We ran r²SCAN on InGa5Al2N4P4 [P1] and found that its density of states within about 0.4 eV of the Fermi level is 0.051 states/eV per atom and its energy of mixing from In3AlN2P2 and Ga3AlN2P2 in the Cm structure is 50.33 meV/atom.
When cubic NiTaSi [F-43m, no. 216] is calculated with GGA-PBEsol, the density of states within about 0.4 eV of the Fermi level is 0.751 states/eV per atom.
We ran GGA-PBEsol on a nickel-for-iridium substitution (Ni_Ir) (8-fold site) in tetragonal CuIr3Hf4 [I4/mmm, no. 139] (1 out of 12) and found that its density of states within about 0.4 eV of the Fermi level is 0.659 states/eV per atom.
We ran HSE on a neutral Zn vacancy in Ir2Zn2B [P4/mbm] (40-atom cell) and found that its density of states within about 0.4 eV of the Fermi level is 0.255 states/eV per atom.
When an arsenic-for-cobalt substitution (As_Co) in cubic AlCo2Ta [Fm-3m, no. 225] (1 out of 16) is calculated with r²SCAN, the density of states within about 0.4 eV of the Fermi level is 0.238 states/eV per atom, the spin polarisation near the Fermi level is 52.33 %, the net spin moment of the cell is 17.28 μB and the largest spin moment on one atom is 1.310 μB.
We ran r²SCAN on Pd5Ni [C2/m] and found that its density of states within about 0.4 eV of the Fermi level is 1.084 states/eV per atom, its spin polarisation near the Fermi level is -40.95 %, its shear modulus (Hill average) is 61.09 GPa, its Young's modulus (Hill average) is 164.7 GPa, its largest spin moment on one atom is 1.253 μB and its Poisson's ratio (Hill average) is 0.348.
We ran HSE on a lanthanum-for-barium substitution (La_Ba) in orthorhombic Ga3Au4Ba2Sb [C222, no. 21] (1 out of 6) and found that its density of states within about 0.4 eV of the Fermi level is 0.420 states/eV per atom.
We ran GGA-PBEsol on a tin-for-magnesium substitution (Sn_Mg) in monoclinic CuYMg [C2/m, no. 12] (1 out of 12) and found that its density of states within about 0.4 eV of the Fermi level is 0.733 states/eV per atom.
When a neutral tantalum-on-tungsten antisite defect (Ta_W) in trigonal WTa2CN2 [P3m1, no. 156] (24-atom simulation cell) is calculated with WC, the density of states within about 0.4 eV of the Fermi level is 0.212 states/eV per atom.
We ran WC on Zr substituting for Hf (3-fold site) in Hf4Bi2SbP [P-3m1] (25% Zr) and found that its density of states within about 0.4 eV of the Fermi level is 0.332 states/eV per atom.
When a gold-for-rhodium substitution (Au_Rh) (14-fold site) in rhombohedral Pt3RhSc3 [R-3, no. 148] (1 out of 4) is calculated with r²SCAN, the density of states within about 0.4 eV of the Fermi level is 0.473 states/eV per atom.
We ran GAM on a sulfur-for-nitrogen substitution (S_N) in trigonal Mo3TiZr2N6 [P312, no. 149] (1 out of 18) (remark: doubtful: the cells may differ in a second way, such as a distortion that only some of them made, so their differences needn't come from the stated change) and found that its density of states within about 0.4 eV of the Fermi level is 0.356 states/eV per atom.
When a neutral Fe-on-Pt antisite (next to 11 Fe and 1 Mn) in MnFe8Pt2Pd [Pm] (24-atom cell) is calculated with r²SCAN (remark: not the ground state), the density of states within about 0.4 eV of the Fermi level is 0.669 states/eV per atom, the spin polarisation near the Fermi level is -54.70 %, the net spin moment of the cell is 57.37 μB and the largest spin moment on one atom is 3.571 μB.
We ran r²SCAN+SOC on hexagonal Zn3Pt2Sc [P6/mmm, no. 191] and found that its density of states within about 0.4 eV of the Fermi level is 0.464 states/eV per atom.
We ran HSE on a neutral Ta-on-Ru antisite (14-fold site) in TaRu3Si2 [P4/mmm] (24-atom cell) and found that its density of states within about 0.4 eV of the Fermi level is 0.454 states/eV per atom.
We ran HSE on orthorhombic RuNi3Sr2Ge4 [C222, no. 21] and found that its density of states within about 0.4 eV of the Fermi level is 0.378 states/eV per atom.
When tetragonal NiFeMn2 [P4/mmm, no. 123] is calculated with GGA-PBEsol, the density of states within about 0.4 eV of the Fermi level is 1.099 states/eV per atom, the spin polarisation near the Fermi level is 30.19 % and the largest spin moment on one atom is 2.770 μB.
We ran LDA on Mg14YSn [P-6m2] and found that its density of states within about 0.4 eV of the Fermi level is 0.519 states/eV per atom.
When a gold-for-vanadium substitution (Au_V) in trigonal CV2 [P-3m1, no. 164] (1 out of 18) is calculated with vdW-DF3-opt1, the density of states within about 0.4 eV of the Fermi level is 0.581 states/eV per atom.
We ran MS-B86bl on HfTi2VN4 [P4mm] and found that its density of states within about 0.4 eV of the Fermi level is 0.521 states/eV per atom.
We ran LDA on orthorhombic Y5Ge6 [Cmmm, no. 65] and found that its density of states within about 0.4 eV of the Fermi level is 0.464 states/eV per atom.
We ran r²SCAN on a neutral copper-on-rhodium antisite defect (Cu_Rh) (site 2 of 5) in tetragonal AlCuRh14 [P4/mmm, no. 123] (32-atom simulation cell) and found that its density of states within about 0.4 eV of the Fermi level is 1.272 states/eV per atom.
We ran r²SCAN+D3(BJ) on hexagonal Pt2LaSrP2 [P63/mmc, no. 194] and found that its density of states within about 0.4 eV of the Fermi level is 0.304 states/eV per atom.
When χ-Co3W is calculated with GGA-PBEsol (remark: doubtful: the cells may be in different spin or electronic states, so their differences needn't come from the stated change), the density of states within about 0.4 eV of the Fermi level is 0.826 states/eV per atom.
When a neutral lanthanum vacancy defect (v_La) (14-fold site) in orthorhombic La5Si3O [Fmmm, no. 69] (36-atom simulation cell) is calculated with GGA-PBEsol, the density of states within about 0.4 eV of the Fermi level is 0.714 states/eV per atom.
We ran r²SCAN+SOC on an aluminum-for-gallium substitution (Al_Ga) in monoclinic Ga2Ni4La3 [C2/m, no. 12] (1 out of 6) and found that its density of states within about 0.4 eV of the Fermi level is 0.751 states/eV per atom.
When a scandium-for-hafnium substitution (Sc_Hf) in tetragonal Ga3Co4Hf [P4/mmm, no. 123] (1 out of 4) is calculated with r²SCAN, the density of states within about 0.4 eV of the Fermi level is 0.596 states/eV per atom.
We ran TM on a neutral molybdenum vacancy defect (v_Mo) in tetragonal CrMo4 [I4/m, no. 87] (25-atom simulation cell) and found that its density of states within about 0.4 eV of the Fermi level is 0.717 states/eV per atom.
We ran HSE on a manganese-for-chromium substitution (Mn_Cr) in hexagonal AlCr2Ti2C3 [P63/mmc, no. 194] (25% Mn-doped) and found that its density of states within about 0.4 eV of the Fermi level is 0.166 states/eV per atom, its spin polarisation near the Fermi level is -3.56 %, its net spin moment of the cell is 9.514 μB and its largest spin moment on one atom is 2.724 μB.
We ran HSE06+D3(BJ) on rhombohedral Au [R-3m, no. 166] and found that its density of states within about 0.4 eV of the Fermi level is 0.224 states/eV per atom.
When Ta3PbS6 [P63/mcm] is calculated with r²SCAN, the density of states within about 0.4 eV of the Fermi level is 0.295 states/eV per atom.
We ran SOGGA on Sb substituting for Mo (3-fold site) in MoReS3Te [Pm] (1 in 4) and found that its density of states within about 0.4 eV of the Fermi level is 0.357 states/eV per atom.